According to r²SCAN, GdNi4P2 (space group P42/mnm) has an avg. Bader vol. (Gd) of 14.9 Å³, an avg. Bader vol. (Ni) of 11.2 Å³ and an avg. Bader vol. (P) of 15.2 Å³.
At the r²SCAN level, CsKHgO2 (space group I4mm) shows an avg. Bader vol. (Cs) of 34.4 Å³, an avg. Bader vol. (K) of 22.3 Å³, an avg. Bader vol. (Hg) of 32.9 Å³ and an avg. Bader vol. (O) of 18.4 Å³.
According to r²SCAN, Hf2ZnC (space group R3m) has an avg. Bader vol. (Hf) of 14.4 Å³, an avg. Bader vol. (Zn) of 22.9 Å³ and an avg. Bader vol. (C) of 13.6 Å³.
According to r2SCAN+U, RbBaMnO$_4$ (space group Pnma) has an avg. Bader vol. (Rb) of 23.8 Å³, an avg. Bader vol. (Ba) of 23.8 Å³, an avg. Bader vol. (Mn) of 7.5 Å³ and an avg. Bader vol. (O) of 16.2 Å³.
At the r²SCAN level, CuCr$_5$S$_8$ (space group F-43m) shows an avg. Bader vol. (Cu) of 13.8 Å³, an avg. Bader vol. (Cr) of 10.3 Å³ and an avg. Bader vol. (S) of 22.6 Å³.
According to r²SCAN, BaGa$_2$TiO$_6$ (space group C2/c) has an avg. Bader vol. (Ba) of 24.1 Å³, an avg. Bader vol. (Ga) of 10.2 Å³, an avg. Bader vol. (Ti) of 8.3 Å³ and an avg. Bader vol. (O) of 17.2 Å³.
According to r²SCAN, Y$_3$Ni (space group Pnma) has an avg. Bader vol. (Y) of 24.4 Å³ and an avg. Bader vol. (Ni) of 33.5 Å³.
At the r²SCAN level, Fe$_2$NiPd$_9$ (space group P4/mmm) shows an avg. Bader vol. (Fe) of 10.7 Å³, an avg. Bader vol. (Ni) of 11.3 Å³ and an avg. Bader vol. (Pd) of 15.4 Å³.
At the r²SCAN level, Ni$_4$PdN (space group C2/c) shows an avg. Bader vol. (Ni) of 10.3 Å³, an avg. Bader vol. (Pd) of 15.4 Å³ and an avg. Bader vol. (N) of 7.4 Å³.
According to r²SCAN, monoclinic LiHgPd2F8 (space group C2/m) has an avg. Bader vol. (Li) of 3.2 Å³, an avg. Bader vol. (Hg) of 18.2 Å³, an avg. Bader vol. (Pd) of 14.5 Å³ and an avg. Bader vol. (F) of 13.8 Å³.
According to r²SCAN, SrNi$_6$Zn$_6$ (space group Immm) has an avg. Bader vol. (Sr) of 15.8 Å³, an avg. Bader vol. (Ni) of 13.3 Å³ and an avg. Bader vol. (Zn) of 13.4 Å³.
According to r2SCAN+rVV10, NaAcOBr2 (space group P4/nmm) has an avg. Bader vol. (Na) of 9.6 Å³, an avg. Bader vol. (Ac) of 22.9 Å³, an avg. Bader vol. (O) of 13.7 Å³ and an avg. Bader vol. (Br) of 39.2 Å³.
At the r²SCAN level, Na$_2$LiAlH$_6$ (space group R-3) shows an avg. Bader vol. (Na) of 8.9 Å³, an avg. Bader vol. (Li) of 3.5 Å³, an avg. Bader vol. (Al) of 4.5 Å³ and an avg. Bader vol. (H) of 11.9 Å³.
At the r²SCAN level, LaPd$_2$GaGe (space group P4/nmm) shows an avg. Bader vol. (La) of 21.7 Å³, an avg. Bader vol. (Pd) of 20.8 Å³, an avg. Bader vol. (Ga) of 16.3 Å³ and an avg. Bader vol. (Ge) of 17.8 Å³.
According to r2SCAN+rVV10, KNaAl$_2$Br$_8$ (space group R-3) has an avg. Bader vol. (K) of 25.3 Å³, an avg. Bader vol. (Na) of 9.8 Å³, an avg. Bader vol. (Al) of 5.3 Å³ and an avg. Bader vol. (Br) of 40.9 Å³.
At the r²SCAN level, Sr$_2$Pt$_3$AuAl$_4$ (space group P-4m2) shows an avg. Bader vol. (Sr) of 17.9 Å³, an avg. Bader vol. (Pt) of 34.7 Å³, an avg. Bader vol. (Au) of 28.2 Å³ and an avg. Bader vol. (Al) of 8.4 Å³.